Compound; Case; Functional; Remark; Result
oxygen-vacancy–hydrogen complex near the interface of SiO₂-capped polar GaN; 2.5 Å deep in a-SiO₂ on Ga-face GaN (0001), interface 1; TASK; "one site in one model; a metastable level in HSE06; the passivant doesn't stay bonded at the defect; the same calculation in HSE06 missed its lab check"; "E(+1/0) − EV, with EV of GaN 1.95 eV; E(0/-1) − EV, with EV of GaN 1.82 eV"
Ga replacing Si near the interface of Si₃N₄ on the polar GaN surfaces; 5.6 Å deep in a-Si₃N₄ on Ga-face GaN (0001), interface 1, 4 N neighbours; TASK; "one site in one model; a metastable level in HSE06; the glass itself may hold the carrier; includes a wider rearrangement of the stack; involves a charge at which the stack's own anions bond to each other; its depth differs with its charge; the same calculation in HSE06 missed its lab check"; E(+1/0) − EV, with EV of GaN 0.83 eV
Ga-site vacancy close to the Al₂SiO₅/GaN(0001) interface; 6.1 Å deep in GaN from interface 1, the Ga-polar (0001) face of GaN in contact with Al₂SiO₅, 4-fold N coordinated; TASK; "one site in one model; a metastable level in HSE06; a broken-symmetry spin state; the same calculation in HSE06 missed its lab check"; E(+1/0) − EV, with EV of GaN 0.09 eV
V_O–2H complex near the Al₂O₃/GaN(0001) interface; 1.1 Å deep in a-Al₂O₃ on Ga-face GaN (0001), interface 1; HISS; "one site in one model; a metastable level in HSE06; the passivant doesn't stay bonded at the defect; the same calculation in HSE06 missed its lab check"; E(+3/+2) − EV, with EV of GaN 0.18 eV